orthorhombic Pb4Se3Te (Cmmm) was studied in PBEsol, where its average volume per atom equals 29.6 Å3/atom.
Within SCAN, trigonal Si2GeSn (P3m1) (at 1.5 GPa) is found to have an average volume per atom of 23.4 Å3/atom.
Pt2CuAl (Pmmm) was studied in MS-B86bl, where its average volume per atom equals 13.6 Å3/atom.
rhombohedral MgSnTe2 (R-3m) (at 1 GPa) was studied in r²SCAN, where its average volume per atom equals 28.9 Å3/atom.
Within vdW-DF3-opt1, tetragonal Ti2HfRh3 (P4/mmm) is found to have an average volume per atom of 15.3 Å3/atom.
Within HSE06, PtRh2 (P-3m1) is found to have an average volume per atom of 14.1 Å3/atom.
Within PET-OMAD-S (machine-learned potential), orthorhombic TaMoIr2 (Cmmm) is found to have an average volume per atom of 15.0 Å3/atom.
rhombohedral Na2TaBiO6 (R3) (at 8 GPa) was studied in PBEsol, where its average volume per atom equals 11.8 Å3/atom.